Simulation summary

α-cristobalite SiO2(101) with a single-silanol density of 4.9 nm⁻², band of the O-H stretch of weakly hydrogen-bonded OH bonded to Si (the higher in wavenumber of 2 such; 2 modes per cell) at the reacting site before the step O-H* + SiMe2(NMe2)2 → O-SiMe2(NMe2)* + HNMe2, in-plane cell area of 1.6 nm² by r²SCAN+rVV10 (remark: not checked against measurements) => infrared intensity (per cell, field normal to the surface) 8.4 km/mol